Compound, Space group, System, Functional, Energy of formation [eV/atom]
AlNb0.1Ta0.9O4, C2/m, random alloy, r²SCAN, -3.2